SrIr2SnSb (space group P4/nmm, tetragonal), (1 0 0) surface plane, film 4.4 angstroms in thickness by HSE12s → vacuum work function 3.75 eV
BaSr2Cu (space group R-3m, rhombohedral), (11-20) surface plane, film 10.9 angstroms in thickness by DFT (LDA) → vacuum work function 2.68 eV